When C2H8AgN2O4Re (space group P-1) is calculated with r2SCAN+rVV10, the K/μ is 2.61, the longitudinal speed of sound is 3.03 km/s, the speed of sound (transverse waves) is 1.53 km/s, the average acoustic velocity is 1.71 km/s, the T_Debye is 236 K and the κ_L,min is 0.73 W/(m·K). We ran DFT (r2SCAN) on Fe2NbIn (space group P4/mmm) (remark: metallic, and in good metals electrons carry most of the heat) and found that its K/μ is 1.85, its longitudinal speed of sound is 5.18 km/s, its speed of sound (transverse waves) is 2.90 km/s, its average acoustic velocity is 3.23 km/s, its T_Debye is 387 K and its κ_L,min is 0.99 W/(m·K). We ran DFT (r2SCAN) on RhPt3Cu2 (space group P4/mmm) (remark: metallic, and in good metals electrons carry most of the heat) and found that its K/μ is 2.69, its longitudinal speed of sound is 4.57 km/s, its speed of sound (transverse waves) is 2.28 km/s, its average acoustic velocity is 2.56 km/s, its T_Debye is 317 K and its κ_L,min is 0.88 W/(m·K). We ran DFT (r2SCAN) on Ba8InGe2 (space group C2/m) (remark: metallic, and in good metals electrons carry most of the heat) and found that its K/μ is 1.71, its longitudinal speed of sound is 2.52 km/s, its speed of sound (transverse waves) is 1.44 km/s, its average acoustic velocity is 1.60 km/s, its T_Debye is 135 K and its κ_L,min is 0.24 W/(m·K). When Mn3B (space group I-4) is calculated with DFT (r2SCAN) (remark: metallic, and in good metals electrons carry most of the heat), the K/μ is 1.14, the longitudinal speed of sound is 6.36 km/s, the speed of sound (transverse waves) is 4.05 km/s, the average acoustic velocity is 4.45 km/s, the T_Debye is 611 K and the κ_L,min is 1.7 W/(m·K). We ran r2SCAN+U on Ba2TaVO6 (space group I4/mmm) and found that its K/μ is 1.63, its longitudinal speed of sound is 6.38 km/s, its speed of sound (transverse waves) is 3.71 km/s, its average acoustic velocity is 4.11 km/s, its T_Debye is 517 K and its κ_L,min is 1.4 W/(m·K). We ran DFT (r2SCAN) on Sc5Bi3 (space group P63/mcm) (remark: metallic, and in good metals electrons carry most of the heat) and found that its K/μ is 1.92, its longitudinal speed of sound is 4.06 km/s, its speed of sound (transverse waves) is 2.26 km/s, its average acoustic velocity is 2.51 km/s, its T_Debye is 258 K and its κ_L,min is 0.57 W/(m·K). We ran DFT (r2SCAN) on Lu2CoAl3 (space group P63/mmc) (remark: metallic, and in good metals electrons carry most of the heat) and found that its K/μ is 1.32, its longitudinal speed of sound is 5.04 km/s, its speed of sound (transverse waves) is 3.09 km/s, its average acoustic velocity is 3.41 km/s, its T_Debye is 390 K and its κ_L,min is 0.92 W/(m·K). We ran DFT (r2SCAN) on Mg5NbIr6 (space group Immm) (remark: metallic, and in good metals electrons carry most of the heat) and found that its K/μ is 1.93, its longitudinal speed of sound is 4.83 km/s, its speed of sound (transverse waves) is 2.67 km/s, its average acoustic velocity is 2.98 km/s, its T_Debye is 360 K and its κ_L,min is 0.93 W/(m·K). When FeRhIr2 (space group I-4m2) is calculated with DFT (r2SCAN) (remark: metallic, and in good metals electrons carry most of the heat), the K/μ is 1.86, the longitudinal speed of sound is 5.48 km/s, the speed of sound (transverse waves) is 3.07 km/s, the average acoustic velocity is 3.42 km/s, the T_Debye is 426 K and the κ_L,min is 1.1 W/(m·K). When La6Ge2Sb3Te (space group C2/m) is calculated with r2SCAN+rVV10 (remark: metallic, and in good metals electrons carry most of the heat), the K/μ is 2.03, the longitudinal speed of sound is 3.94 km/s, the speed of sound (transverse waves) is 2.15 km/s, the average acoustic velocity is 2.40 km/s, the T_Debye is 222 K and the κ_L,min is 0.44 W/(m·K). We ran DFT (r2SCAN) on CrPd4Pt3 (space group Immm) (remark: metallic, and in good metals electrons carry most of the heat) and found that its K/μ is 3.15, its longitudinal speed of sound is 4.46 km/s, its speed of sound (transverse waves) is 2.11 km/s, its average acoustic velocity is 2.37 km/s, its T_Debye is 287 K and its κ_L,min is 0.80 W/(m·K).